Computed values

chalcopyrite AgInS2 [I-42d] | HSE06 | theoretical least direct gap: 1.47 eV [observed: band gap = 1.87 eV (chalcopyrite, 300 K)]
hexagonal CdNZr<sub>2</sub> [P6<sub>3</sub>/mmc], (0001) surface plane | r2SCAN | surface energy: 1.5 J/m²